First-principles data

amorphous Al₂O₃ with 7.2 OH groups/nm², C atom (bonded to 3 H and C; one of 6 alike) of intact adsorbed Mo(NtBu)2(NMe2)2, areal coverage of 0.45 per square nanometer by HSE06 ΔSCF on r2SCAN+rVV10 geometries (remark: not checked against measurements; one small patch, and a learned potential made the glass; the surface is metastable, as it has a lower form; at best metastable, as a reacted form is lower; a bond of the surface opens) => core-level C 1s binding-energy shift (relative to C bonded to 3 H and C in gaseous Mo(NtBu)2(NMe2)2) 0.34 eV
α-cristobalite SiO2(101) with 4.9 single silanols per nm², C atom (in C10H10LaO3; bonded to H, 2 C and La; C-C 1.41 to 1.42 Å, C-La 2.83 Å; one of 5 alike) of the adsorbed product of the step O-La(C5H5)2* + O3 → O-La(C5H5)(C5H5O3)* (earlier: LaCp3 binds at O-H and loses Cp as CpH), coverage 0.61 per nm² by PBEsol ΔSCF on r2SCAN+rVV10 geometries (remark: not checked against measurements; the product may have lower forms) => core-level C 1s binding-energy shift (relative to C bonded to H, 2 C and La in gaseous LaCp3) -0.40 eV
F-terminated m-HfO₂(1̄11) (18.3 F nm⁻²), C atom (bonded to 3 H and C; one of 2 alike) of intact adsorbed iPrOH, areal coverage of 0.76 per square nanometer by PBEsol ΔSCF on r2SCAN+rVV10 geometries (remark: not checked against measurements; the surface is metastable, as it has a lower form; a bond of the surface opens) => C 1s XPS binding-energy shift relative to C bonded to 3 H and C in gaseous propan-2-ol, mean over 2 such atoms 0.32 eV